{"formula": "Sn2SSe3", "sg": "Cm", "xc": "QSGW", "computed band-gap energy [eV]": 3.28}
{"formula": "SrGeP2O8", "sg": "C2/m", "case": "biaxial ε_∥ = +1.2%, (001) plane", "xc": "PBEsol", "E_onset (α = 10 μm⁻¹) [eV]": 5.291, "reflectance at 589 nm [%]": 8.048, "n at 589 nm": 1.792, "extinction coefficient at 589 nm": 0.000, "n at 193 nm": 1.910, "extinction coefficient at 193 nm": 0.327}
{"formula": "Al2SiO5", "sg": "Pnnm", "experiment": "band gap = 9.2 eV (andalusite, 300 K, normal-incidence specular reflectance)", "xc": "LAK", "computed band-gap energy [eV]": 5.52}
{"formula": "marcasite iridium dinitride", "xc": "MACE-MPA-0 (machine-learned potential)", "volume [A^3/atom]": 9.3}
{"formula": "potassium palladium cadmium chloride (K2PdCd2Cl8)", "sg": "C2/m", "xc": "HSE06", "computed band-gap energy [eV]": 3.41}
{"formula": "intermetallic CuMo8", "sg": "I4/mmm", "xc": "EAM (force field)", "volume [A^3/atom]": 15.4}
{"formula": "intermetallic Cr5W4", "sg": "P-3m1", "case": "lattice parameters set to V5W4 values", "xc": "r²SCAN", "N(E) within ~0.2 eV of E_F [states/eV per atom]": 0.597}
{"formula": "intermetallic Mn2FePtPd2", "sg": "P4mm", "xc": "LDA (VWN)", "remark": "not the ground state", "N(E) within ~0.2 eV of E_F [states/eV per atom]": 0.678, "degree of spin polarisation around E_F [%]": -54.60, "maximum atom-resolved spin moment [Bohr magnetons]": 3.849}
{"formula": "In2B2As3Bi", "sg": "Fmm2", "xc": "PBEsol", "ΔH_f [eV/atom]": 0.30}
{"formula": "CsRb2MnO4", "sg": "I-42m", "case": "at 1.5 GPa", "xc": "HSE06", "computed band-gap energy [eV]": 3.78}
{"formula": "ZrSeTe", "sg": "P2_1/m", "xc": "r2SCAN+D3(BJ)", "a [Å]": 6.586, "b [Å]": 3.889, "cell parameter along the c axis [Å]": 6.737, "density [g/cc]": 5.735, "average nearest-neighbor distance ⟨d_NN⟩ [Å]": 2.752}
{"formula": "sodium lead gallium oxide (NaPb2GaO4)", "sg": "I-42m", "xc": "HSE06", "ΔH_f [eV/atom]": -1.33}
{"formula": "cadmium mercury zinc telluride (CdHgZn2Te4)", "sg": "Pm", "xc": "TASK", "effective mass of electrons [mₑ]": 0.11}
{"formula": "titanium gallium fluoride (TiGaF6)", "sg": "R-3", "xc": "SevenNet-0 (machine-learned potential)", "compression modulus [GPa]": 18}
{"formula": "barium lutetium oxide (Ba2Lu2O5)", "sg": "P4/mmm", "case": "pressure: 20 GPa", "xc": "PBEsol", "computed band-gap energy [eV]": 1.60}
{"formula": "intermetallic NbWIr6", "sg": "P-3m1", "xc": "PBEsol", "N(E) within ~0.4 eV of E_F [states/eV per atom]": 0.476}
{"formula": "Ta7Cu6", "sg": "R-3m", "case": "+1.5% biaxial strain in the (0001) plane", "xc": "PET-MAD-S 1.6 (machine-learned potential)", "volume [A^3/atom]": 15.2}
{"formula": "Cu2Sr2SiGe5", "sg": "Amm2", "case": "lattice parameters set to Sr2Pd2SiGe5 values", "xc": "BLYP", "N(E) within ~0.2 eV of E_F [states/eV per atom]": 0.238}
{"formula": "barium lanthanum oxide (BaLa2O4)", "sg": "Cmcm", "case": "+0.75% uniaxial deformation along [100]", "xc": "vdW-DF2", "effective mass of electrons [mₑ]": 0.79}
{"formula": "Lu2GeSe", "sg": "R-3m", "xc": "r2SCAN-L", "N(E) within ~0.2 eV of E_F [states/eV per atom]": 0.142}
{"formula": "elemental lithium (Li)", "sg": "Im-3m", "experiment": "bulk modulus = 12.1 GPa", "xc": "PET-OMat-S (machine-learned potential)", "compression modulus [GPa]": 13}
{"formula": "yttrium scandium rhodium telluride (YScRh2Te2)", "sg": "P-4m2", "xc": "SCAN+rVV10", "hole effective mass (harmonic mean over directions) [mₑ]": 0.160}
{"formula": "W2B", "sg": "I4/mcm", "xc": "HISS+SOC", "N(E) within ~0.2 eV of E_F [states/eV per atom]": 0.377}
{"formula": "intermetallic Fe3MnNi12", "sg": "P4/mmm", "xc": "optB88-vdW", "N(E) within ~0.4 eV of E_F [states/eV per atom]": 0.895, "degree of spin polarisation around E_F [%]": -41.98, "maximum atom-resolved spin moment [Bohr magnetons]": 3.278}
{"formula": "indium telluride (In7Te10)", "sg": "R32", "case": "pressure: 1.5 GPa", "xc": "r²SCAN", "effective mass of electrons [mₑ]": 0.46}
{"formula": "Xe", "sg": "Fm-3m", "experiment": "Xe (solid, Fm-3m): band gap = 9.3 eV (55 K)", "xc": "LDA+SOC", "computed minimum direct band gap [eV]": 5.381}
{"formula": "MgTeMoO6", "sg": "P2_12_12", "case": "biaxial ε_∥ = +3%, (001) plane", "xc": "r2SCAN+rVV10", "remark": "doubtful: two programs disagree under rev-vdW-DF2", "strain energy E_s [meV atom⁻¹]": 14.97}
{"formula": "copper gallium aluminum telluride (CuGa4AlTe8)", "sg": "P-42m", "xc": "rVV10", "computed minimum direct band gap [eV]": 0.243}
{"formula": "cadmium mercury sulfide (Cd5Hg3S8)", "sg": "P3m1", "case": "P3m1 ordering, 12% unlike pairs", "xc": "r²SCAN", "computed band-gap energy [eV]": 0.53}
{"formula": "intermetallic TaNiGa", "sg": "Cmcm", "xc": "vdW-DF3-opt1", "computed band-gap energy [eV]": 0.00}
{"formula": "intermetallic PtTi4Al5", "sg": "P4/m", "case": "+1.2% uniaxial deformation along [001]", "xc": "r²SCAN", "N(E) within ~0.2 eV of E_F [states/eV per atom]": 0.538, "strain energy E_s [meV atom⁻¹]": 0.445, "uniaxial stress (tension positive) [GPa]": 0.931}
{"formula": "zirconium zinc carbide (Zr5Zn2C3)", "sg": "R-3m", "xc": "r²SCAN", "computed band-gap energy [eV]": 0.00}